Simulation summary

## rhombohedral Ag3 C6 Li1 Na2 in #155
r2SCAN+D3(BJ)-ATM+SOC results
directionally averaged hole effective mass (harmonic mean): 1.523 m_0
enthalpy of mixing ΔH_mix from the P-6m2 end members LiAgC2 and NaAgC2: 2.175 meV atom⁻¹

## rhombohedral S2 Sb2 Se1 in #166
rVV10 results
remark: doubtful: the gap is so narrow that the bands may be inverted
directionally averaged hole effective mass (harmonic mean): 0.351 m_0

## trigonal Cd2 Mg2 S1 Se3 in #156
r2SCAN results
directionally averaged hole effective mass (harmonic mean): 0.472 m_0

## Ba2MgCl6 in P-62m
r2SCAN results
directionally averaged hole effective mass (harmonic mean): 1.368 m_0

## monoclinic As1 O8 Sb1 V2 in #3
AK13 results
remark: doubtful
directionally averaged hole effective mass (harmonic mean): 2.181 m_0

## rhombohedral I2 Pb2 Te1 in #166
optB88-vdW results
directionally averaged hole effective mass (harmonic mean): 0.458 m_0
G_VRH: 9.71 GPa
Hill-averaged Young's modulus: 24.86 GPa
C11: 37.41 GPa
C12: 11.22 GPa

## monoclinic Cd1 Ge1 O5 Sn1 in #15
PBEsol results
remark: doubtful
directionally averaged hole effective mass (harmonic mean): 3.097 m_0

## trigonal Ca2 Mg1 Te3 in #164
PBEsol results
directionally averaged hole effective mass (harmonic mean): 0.330 m_0
G_VRH: 25.84 GPa
Hill-averaged Young's modulus: 64.68 GPa
C11: 75.09 GPa
C12: 25.35 GPa